Calculations on Y3Al5O12 [Pm] with DFT-r2SCAN yield a density of 4.94 g/cm³, an energy above competing phases of 108 meV/atom and a cohesive energy of 6.69 eV/atom. In the lab, Y3Al5O12 (phase not stated) shows a density of 4.56 g/cm³ (single crystal, 170 K). With DFT-r2SCAN, we obtain for RhMn<sub>2</sub>Ge [P4/mmm] a density of 8.42 g/cm³, an energy above competing phases of 55 meV/atom, a cohesive energy of 4.31 eV/atom and a states at Fermi level of 0.58 per eV per atom. Calculations on GaSmRbH<sub>7</sub> [P2/c] with DFT-r2SCAN yield a density of 3.88 g/cm³ and an energy above competing phases of 118 meV/atom. With DFT-r2SCAN, we obtain for CoMo<sub>3</sub> [Pm-3n] a density of 9.94 g/cm³, an energy above competing phases of 109 meV/atom, a cohesive energy of 5.30 eV/atom and a states at Fermi level of 0.92 per eV per atom.